[GFN1-xTB (tight binding)] Al4P3As (Amm2), -1.2% uniaxial strain along [010]: E(ε) − E(0) = 0.948 meV per atom, uniaxial tensile stress (negative in compression) = -1.193 GPa
[revPBE] V2O5, free-standing 2D crystal, isotropic in-plane strain of +0.75%: E(ε) − E(0) = 0.673 meV per atom, average in-plane stress (tensile positive) = 0.882 N/m
[PET-OMat-S (machine-learned potential)] LaBiIn2O6 (P-3m1), ε_biax = -1.6% in the (0001) plane: E(ε) − E(0) = 4.551 meV per atom, mean in-plane stress σ_∥ (positive = tensile) = -2.945 GPa
[PET-OMat-S (machine-learned potential)] AgIn (P-6m2), ε_biax = +4.5% in the (0001) plane, all other strains zero: E(ε) − E(0) = 27.99 meV per atom, mean in-plane stress σ_∥ (positive = tensile) = 3.334 GPa
[DFT-PBE] NbWAl10 (P312), ε_biax = +3% in the (0001) plane, all other strains zero: E(ε) − E(0) = 22.29 meV per atom, mean in-plane stress σ_∥ (positive = tensile) = 6.964 GPa
[rigid-ion Morse (force field)] MgZnO2 (Pmmn), ε_biax = +2% in the (010) plane, all other strains zero: E(ε) − E(0) = 8.934 meV per atom, mean in-plane stress σ_∥ (positive = tensile) = 7.222 GPa
[PET-OMAD-S (machine-learned potential)] LiInO2 (R-3m), +1.5% [0001] uniaxial strain, lateral dimensions fixed: E(ε) − E(0) = 1.011 meV per atom, uniaxial tensile stress (negative in compression) = 1.985 GPa
[EAM (force field)] PdAu4 (C2/m), ε_biax = -1.5% in the (010) plane: E(ε) − E(0) = 4.203 meV per atom, mean in-plane stress σ_∥ (positive = tensile) = -2.686 GPa
[SevenNet-0 (machine-learned potential)] Heusler LiIrGa2, ε_biax = +3% in the (001) plane: E(ε) − E(0) = -1.215 meV per atom, mean in-plane stress σ_∥ (positive = tensile) = -0.190 GPa
[PET-OMAD-S (machine-learned potential)] SnSi3Ge4 (Amm2), -1.2% biaxial strain in the (001) plane: E(ε) − E(0) = 2.097 meV per atom, mean in-plane stress σ_∥ (positive = tensile) = -1.254 GPa
[RPBE] FeIr3Sn4 (R3), ε_biax = +2.4% in the (0001) plane, all other strains zero (remark: not the ground state; doubtful: it includes the strain energy of another functional's geometry): E(ε) − E(0) = -41.97 meV per atom
[SevenNet-l3i5 (machine-learned potential)] GeBiSbTe4 (P2), +1.2% biaxial strain in the (001) plane: E(ε) − E(0) = 0.942 meV per atom, mean in-plane stress σ_∥ (positive = tensile) = 0.365 GPa
[DFT-PBE] Ba2ZrTiO6 (P4/mmm), ε_biax = +1.5% in the (001) plane, all other strains zero: E(ε) − E(0) = 6.711 meV per atom, mean in-plane stress σ_∥ (positive = tensile) = 5.211 GPa
[DFT (LDA)] InAlO3 (P63/mmc), +2% biaxial strain in the (10-10) plane: E(ε) − E(0) = 7.990 meV per atom, mean in-plane stress σ_∥ (positive = tensile) = 6.165 GPa
[CHGNet 0.3.0 (machine-learned potential)] cubic perovskite CsSnBr3, ε_biax = +1.6% in the (001) plane: E(ε) − E(0) = 1.548 meV per atom, mean in-plane stress σ_∥ (positive = tensile) = 0.367 GPa
[PET-OMat-S (machine-learned potential)] AuCu2I3 (P3m1), under uniaxial strain of -2.4% in the [11-20] direction: E(ε) − E(0) = 1.480 meV per atom, uniaxial tensile stress (negative in compression) = -0.666 GPa
[MACE-MPA-0 (machine-learned potential)] HfO2 (P42/nmc), -2% biaxial strain in the (001) plane: E(ε) − E(0) = 16.92 meV per atom, mean in-plane stress σ_∥ (positive = tensile) = -12.44 GPa
[PET-OMat-S (machine-learned potential)] phenacite-type Ge3N4, ε_biax = +1% in the (0001) plane: E(ε) − E(0) = 3.051 meV per atom, mean in-plane stress σ_∥ (positive = tensile) = 3.785 GPa
[DFT-PBE] Sn4SiGe3 (P3m1), -1.5% biaxial strain in the (0001) plane: E(ε) − E(0) = 4.692 meV per atom, mean in-plane stress σ_∥ (positive = tensile) = -1.708 GPa
[DFT (LDA)] cubic SrF2 (Fm-3m), +1% biaxial strain in the (110) plane: E(ε) − E(0) = 1.099 meV per atom, mean in-plane stress σ_∥ (positive = tensile) = 1.370 GPa
[DFT-r2SCAN] TiWO5 (Amm2), +4.5% uniaxial strain along [001]: E(ε) − E(0) = 15.16 meV per atom, uniaxial tensile stress (negative in compression) = 7.675 GPa
[DFT-PBE] Zn3Ga (Immm), ε_biax = +1% in the (001) plane (remark: doubtful): E(ε) − E(0) = 0.978 meV per atom
[DFT-PBE] Al4N3P (Pm), ε_biax = +1.5% in the (001) plane: E(ε) − E(0) = 4.884 meV per atom, mean in-plane stress σ_∥ (positive = tensile) = 4.103 GPa
[Stillinger-Weber (force field)] Cd4ZnHgTe6 (Pm), +2.25% [010] uniaxial strain, lateral dimensions fixed: E(ε) − E(0) = 3.736 meV per atom, uniaxial tensile stress (negative in compression) = 1.604 GPa
[DFT-PBE] Bi2ScIn3Sb2Te12, free-standing 2D crystal, isotropic in-plane strain of -1.5%: E(ε) − E(0) = 3.283 meV per atom, average in-plane stress (tensile positive) = -1.102 N/m
[SevenNet-l3i5 (machine-learned potential)] FeSb (Cmcm), ε_biax = -1.6% in the (001) plane: E(ε) − E(0) = 3.616 meV per atom, mean in-plane stress σ_∥ (positive = tensile) = -2.072 GPa
[MACE-MPA-0+D3(BJ) (machine-learned potential)] SnSSe, free-standing 2D crystal, +1.2% uniaxial strain along the shortest lattice vector: E(ε) − E(0) = 1.025 meV per atom, 2D uniaxial stress σ (positive in tension) = 0.668 N/m
[SevenNet-0+D3(BJ) (machine-learned potential)] Ga4TeSe3 (P3m1), under uniaxial strain of -0.5% in the [0001] direction: E(ε) − E(0) = 0.079 meV per atom, uniaxial tensile stress (negative in compression) = -0.202 GPa
[DFT-r2SCAN] Au2InGaO4 (C2/m), -3% [001] uniaxial strain, lateral dimensions fixed: E(ε) − E(0) = 8.817 meV per atom, uniaxial tensile stress (negative in compression) = -7.248 GPa
[DFT-PBEsol] Sc2InN3 (C2/m), applied [001]–[010] shear of +4.5%: E(ε) − E(0) = 11.06 meV per atom, shear stress component = 6.751 GPa
[DFT-PBE] TiSn2Se6, sheet, -1.5% uniaxial strain along a shortest lattice vector: E(ε) − E(0) = 1.579 meV per atom, 2D uniaxial stress σ (positive in tension) = -0.782 N/m
[DFT (LDA)] zinc-blende InAs (F-43m), under uniaxial strain of +2% in the [111] direction: E(ε) − E(0) = 3.141 meV per atom, uniaxial tensile stress (negative in compression) = 1.881 GPa